Computed values

| Compound | Space group | Theory | Highest Γ-point phonon frequency including LO–TO splitting [1/cm] | Birefringence in the static limit |
|---|---|---|---|---|
| CrFe3O16V4 | #10 | r²SCAN+U, with HSE06's ε∞ | 1015 | 0.456 |